First-principles data

ZrTi2 (space group P6/mmm) | r2SCAN meta-GGA | formation enthalpy: 0.03 eV per atom
Mn2Sn3O8 (space group P6_3mc) | r2SCAN+U | bulk modulus B: 129 GPa
(110)-oriented Sc4Pd7Ge6 surface (space group Im-3m) | r2SCAN meta-GGA | surface energy σ: 1.47 J/m²
ThNi2H6 (space group P6/mmm) | r2SCAN meta-GGA | density ρ: 8.22 g/cm3 | E_coh: 3.65 eV per atom | DOS at the Fermi level: 0.259 per eV per atom